Simulation summary

Calculations on Mn3Fe3Sn2 (P-6m2) (-3% biaxial strain in the (0001) plane) with GGA-PBE yield a lattice strain Δd/d_0 of the (0001) planes of 1.849 %.
Calculations on TiMo3Se4Te4 (P3m1, no. 156) (-1% (0001) biaxial strain) with PBE+D3(BJ) yield a lattice strain Δd/d_0 of the (0001) planes of 0.464 %.
With GGA-PBE, we obtain for dhcp Al (P63/mmc) (+3% biaxial strain in the (0001) plane) a lattice strain Δd/d_0 of the (0001) planes of -2.910 %.
Calculations on Na2PdC2 (P-3m1) (-1.2% biaxial strain in the (0001) plane) with GGA-PBEsol yield a lattice strain Δd/d_0 of the (0001) planes of 0.112 %.